DFT results

Experiment gives CoO (Fm-3m) a zone-centre LO phonon of 520 cm⁻¹ (rock-salt, neutron scattering). Within PBE, rock-salt cobalt(II) oxide in Fm-3m (remark: the same as without the splitting, since it is a metal in PBE) is found to have a highest vibrational frequency at Γ including longitudinal-transverse optical splitting of 353 cm⁻¹.